We ran DFT (r2SCAN) on an In atom (bonded to 4 O; to 5 O without the defect; 2.37 Å from the defect) at an O vacancy holding two H (charge +2; as one H on metal and a hydroxyl; the missing O was bonded to 2 In and 1 Ga; nearest metals Ga at 1.7 Å, In at 2.0 Å, In at 2.4 Å, Ga at 3.3 Å and Zn at 3.8 Å) in low-density amorphous InGaZnO4 (4.75 g/cm³) (remark: not checked against measurements; a learned potential made the glass; without the cell's charged background, about 0.2 eV higher per unit of positive charge; with the core hole its sign may differ) and found that its initial-state In 1s core-level binding energy shift relative to the In average in the defect-free film is 0.67 eV and its defect-induced initial-state shift in the In 1s binding energy of the same atom is 0.81 eV.
When the decomposition of surface-bound CH3CHCH2 to surface-bound CH3CHCH and hydrogen adatom on Ru(10-15) is calculated with rev-vdW-DF2 (remark: this method missed its lab check), the barrier height from the adsorbed reactant to the transition state is 0.52 eV and the E_a,app (from the gas-phase reactant) is -1.28 eV.
We ran PBEsol + transition-state theory with r²SCAN vibrations on a single ruthenium adatom on the ruthenium/silicon-terminated (110) face of CsCl-structured RuSi (ideal bulk termination) (remark: the same calculation in r2SCAN missed its lab check on pure metals' adatoms; its lowest form is Ru on Si's site plus Si adatom; uses lower magnetic states in which it wasn't relaxed) and found that its lg D_defect (D in cm²/s, 300 °C, along [001]) is -13.2, its log10 surface mass diffusivity δD [cm³/s], stoichiometric crystal, [001] direction, 100 °C is -65.1, its log10 surface mass diffusivity δD [cm³/s], stoichiometric crystal, [001] direction, 300 °C is -45.7 and its log10 surface mass diffusivity δD [cm³/s], stoichiometric crystal, [001] direction, 400 °C is -40.3.
We ran B2GP-PLYP-D3(BJ)//ωB97X-D3(BJ) on the ionizing electron–GaCl2(AsH3) collision in the gas phase that yields the GaCl2 cation, a neutral AsH3 fragment and 2 free electrons (remark: not checked against measurements) and found that its thermodynamic threshold (T = 0 K) is 8.52 eV.
When the gas-phase dissociative electron attachment e⁻ + Zr(NH2)2(NMe2) → Zr(NH2)(NMe2)⁻ + NH2 is calculated with r²SCAN-D4//ωB97X-D3(BJ) (remark: not checked against measurements), the thermodynamic threshold (T = 0 K) is 4.00 eV.
We ran LAK on r²SCAN geometries on a Zn atom (bonded to 5 O at 1.95 to 2.18 Å) in amorphous In-Ga-Zn-O (In:Ga:Zn = 2:1:2) (melt-quench model no. 2, without defects) (remark: such values missed their lab check; a learned potential made the glass) and found that its ⁶⁷Zn NMR quadrupolar coupling parameter C_Q is 6.6 MHz.
When Mg incorporated on the Zn sublattice in wurtzite ZnO (P6_3mc) (defect charge q = 0, orientation-averaged) is calculated with r²SCAN + T-matrix and Boltzmann transport (remark: this method missed its lab check), the defect concentration n_d that lowers κ_L by 10% at 300 K is 9.9e+19 cm^-3.
When an ordered monolayer of the phosphonic acid C6H7O3P (R-PO(OH)2 → RPO3* + H2, R = phenyl) on adsorbate-free TiN(100) (packing density 3.74 molecules/nm², 1 per supercell) is calculated with r²SCAN+rVV10 on rev-vdW-DF2 geometries (remark: not checked against measurements), the grafting energy per molecule from the vapour onto the ungrafted surface (favourable when negative) is -3.39 eV and the work function of the bare surface is 2.80 eV.
We ran DFT (r2SCAN) on antipolar orthorhombic (Pbca) Hf0.5Zr0.5O2 with Mg on 3.12% of the cation sites and compensating vacancies on 1.56% of the O sites (clamped to the polar phase's (111) plane at -2% biaxial strain, in its own lowest orientation, one quasi-random Zr16Hf15MgO63 cell) (remark: not checked against measurements) and found that its ΔE relative to the polar Pca2_1 film is -16.8 meV per formula unit.
When the reaction Si-N + HF → Si-F + H-N of one molecule with one Si-N bond in a-SiCN:H (21 at.% H, Si46N32C26H28) (attack at Si bearing 1 H and 3 N, on one 1.79 Å bond picked for its low-lying product, the leaving N shared by 3 Si at 89° and 120° to the bond) is calculated with r²SCAN+rVV10 (remark: the glass is a bond-switching model; this glass's gap and easiest reactions may be those of defects), the change in zero-point energy on forming the prereaction complex from the gas-phase molecule and the empty glass is 0.07 eV and the ZPVE contribution to the reaction energy ΔE_r (w.r.t. the gas-phase reactant and guest-free glass) is 0.12 eV.
When gaseous Si(OH)(OEt)2 (name: diethoxo(hydroxo)silicon) is calculated with PBE0-D3(BJ)//ωB97X-D3(BJ) (remark: not checked against measurements), the ionisation energy (vertical) is 7.63 eV, the AIE is 6.13 eV, the EA (vertical) is 0.38 eV, the adiabatic electron affinity E_ea is 1.31 eV and the first VDE of the corresponding monoanion is 2.29 eV.
When one H2 molecule in organosilicate glass (SiCOH) with CH2 as a quarter of its bridges (modelled as Si32C16O48H32) (at one cell's lowest site, centred 2.73 Å from the nearest atom of the undisturbed glass, closest contact H to H 2.65 Å) is calculated with PBE0-D3(BJ) on r²SCAN+rVV10 geometries (remark: not checked against measurements; the glass is a bond-switching model), the incorporation energy relative to the isolated gas species (negative if bound) is -0.14 eV.
We ran r²SCAN on HSE06 geometries on Ti incorporated on the Hf sublattice in ZrHfO4 (Pc) (polar orthorhombic phase, Hf and Zr in alternate (001) planes, charge +1, spin 1/2, about C1 symmetry, nucleus: O with 2 Hf at 2.02 to 2.20 Å and 1 Zr at 2.15 Å, 5.08 Å from the atom with the most spin) (remark: a lower, rearranged state exists; in a test radical the isotropic part was over 25% off the all-electron value) and found that its isotropic part of the ¹⁷O hyperfine tensor is -4.09 MHz and its ¹⁷O dipolar hyperfine coupling T (A∥ = a_iso + 2T) is -3.92 MHz.
When the etch step (*Si)3SiCl + Cl(g) → (*Si)2SiCl2 + *Si• (Cl• breaking the Si-Si back bond) on (111) surface of silicon with one Cl atop every top-layer Si atom (simulation cell with a 1.15 nm² cross-section parallel to the surface) is calculated with RPBE//r²SCAN+rVV10 (remark: r2SCAN+rVV10 missed its lab check on barriers; its electronic state is in doubt; semilocal DFT tends to lower or remove radicals' barriers; the etchant has already bound at the start; the saddle may be that of another motion), the activation barrier relative to the initial state is 0.13 eV and the E_a,overall (largest rise from any state to a later one) is 0.58 eV.
When the reaction Hf* + F* + Si(CH3)3(OCH3)(g) → Hf(OCH3)* + SiF(CH3)3(g) at a top Hf atom (originally bonded to already come out onto the surface, 6.3 Å from its site, and has 6 F) on fluorinated (-111) surface of monoclinic HfO2 with 18.3 F atoms per nm² (reconstructed surface, 1.31 nm² cell) is calculated with rev-vdW-DF2//r²SCAN+rVV10 (remark: not checked against measurements; includes a rearrangement of the surface; the surface has many rebuilt forms, and lower ones may exist; the surface is metastable, as it has a lower form), the energy of reaction for ligand uptake is -0.26 eV.
When lone Co atom on a substrate-free h-BN monolayer with a four-atom hole left by taking out one N and its three nearest neighbours is calculated with RPBE on r²SCAN+rVV10 geometries (remark: the same calculation in r2SCAN+rVV10 missed its lab check), the binding energy at the most stable site, relative to the free atom (positive = bound) is 5.56 eV and the energy of the most strongly bound site measured from the adatom state on the pristine sheet is -5.55 eV.
When a vacancy of Si in zinc-blende SiGe (F-43m) (an ordered alloy, net spin 3 μB at charge -1 and 2 μB at charge -2) is calculated with HISS (remark: the spin is unsure; the carrier changes its orbital on the way; such barriers missed their lab check, and real ones can be far lower), the Marcus-theory energy barrier to electron capture, initial charge -1 is 0.00 eV and the Marcus barrier for valence-band hole capture by the -2 charge state is 1.30 eV.
When a freestanding [0001]-oriented nanowire, 1.24 nm in diameter, of Os (P6_3/mmc) (37 atoms in one repeat length) is calculated with RPBE on rescaled r²SCAN geometries (remark: functionals differ widely on its moments), the density of states at the Fermi level is 1.16 states/(eV atom).
When the silyl-transfer reaction TiF4 + SiH2Cl2 → Ti(SiHCl2)F3 + HF in the gas phase is calculated with ωB97X-D3(BJ), the length of the first reactant's titanium–fluorine bond undergoing reaction is 1.74 Å, the first-reactant Mayer bond order for the Ti–F bond that undergoes reaction is 0.98, the atomic charge of Ti in the first reactant from Hirshfeld population analysis is 0.84 e, the R_H–Si (reacting bond in reactant 2) is 1.47 Å and the Mayer's bond order for the reacting hydrogen-silicon bond in the second-listed reactant is 0.94.
When a two-atom system of uncharged Mg and Kr in free space (lowest electronic state found, classical scattering, repulsive part of the potential, vs. center-of-mass energy) is calculated with scalar-relativistic Hartree-Fock (remark: not checked against measurements), the momentum-transfer cross section at 100 eV is 3.65 Å², the momentum-transfer cross section at 300 eV is 1.96 Å², the momentum-transfer cross section at 1000 eV is 0.961 Å² and the momentum-transfer cross section at 3000 eV is 0.434 Å².
We ran r²SCAN-D4/SMD//B3LYP-D4 on H3PO4 attack on a SiF3-OSi(OH)2F cluster representing SiO2 with Si–O bond rupture in aqueous medium (associative attack at 1 molar etchant, with 3 more water molecules included explicitly) (remark: this method missed its lab check) and found that its Gibbs energy of activation at 25 °C taken as the largest increase from the reactants or any preceding minimum is 37.8 kJ/mol and its log10 of the reaction rate per bond in 1/s from the Eyring equation at 25 °C with 1 M etchant is 6.2.
We ran DFT (LDA) on polar orthorhombic (Pca21) Hf0.5Zr0.5O2 with La on 6.25% of the cation sites and Ta on 6.25% of the cation sites ((001) film at 0% biaxial strain, one quasi-random Hf14Zr14La2Ta2O64 cell, single domain, axis 1 the long one and 3 along the polarization as counted from fluorite) (remark: not checked against measurements) and found that its elastic stiffness C11 is 385 GPa, its elastic stiffness C22 is 396 GPa, its elastic stiffness C33 is 371 GPa, its elastic stiffness C23 is 141 GPa, its elastic stiffness C13 is 130 GPa and its elastic stiffness C12 is 163 GPa.
When *MoO2(NH3)Br → *MoO2Br + *NH3 on β-Mo2N(001) (Mo/N-terminated) is calculated with rev-vdW-DF2 (remark: this method puts whole depositions too far uphill; the program warned about an electronic state), the Δ_rE for separately adsorbed species is -0.08 eV.
When V_O defect in the interface region of a-SiO2 on a-InGaZnO4, interface model 2 (d = 0.5 Å from interface 1 into a-InGaZnO4, first shell 1 In / 1 Si / 1 Zn) is calculated with TASK (remark: one site in one model; a metastable level in HSE06; the glass itself may hold the carrier; includes a wider rearrangement of the stack; not converged with the cell's size; a lower structure may be missing; the same calculation in HSE06 missed its lab check), the ε(+2/+1) − E_VBM, a-InGaZnO4 is 2.25 eV.